Calculated properties

Cd$_{2}$Hg$_{2}$STe$_{3}$ (space group P3m1), biaxial ε$_{∥}$ = -0.5%, (0001) plane / r²SCAN+D4+SOC / E(ε) − E(0): 0.377 meV atom⁻¹ / mean in-plane normal stress in the tension-positive convention: -0.377 GPa
anticotunnite dilithium oxide, biaxial ε$_{∥}$ = -1.5%, (100) plane / r2SCAN meta-GGA / calculated lowest direct band-gap energy E$_{dir}$: 7.123 eV
C14 TiCr2 (space group P63/mmc), -1.5% biaxial strain in the (10-10) plane / DFT (PBEsol) / density of electronic states g(E) within roughly 0.4 eV on either side of the Fermi level: 0.737 states/eV per atom / E(ε) − E(0): 6.470 meV atom⁻¹ / mean in-plane normal stress in the tension-positive convention: -5.479 GPa
aluminium arsenide / GW (G0W0 from PBE) / calculated E$_{gap}$: 2.07 eV [measured: band gap = 2.2 eV (zinc blende, 300 K)]